We ran DFT-PBEsol on ordered YScAl₀.₅Ga₀.₅N₃ in C2 and found that its average distance from Al to its 6 nearest neighbors is 2.163 Å and its average distance from Ga to its 6 nearest neighbors is 2.270 Å.
We ran SevenNet-0 (machine-learned potential) on neutral V_{O} (next to 1 Ir and 2 Ti) in TiIrO₄ in Cmmm (24-atom supercell, elemental reference states) and found that its ΔEf is 3.08 eV.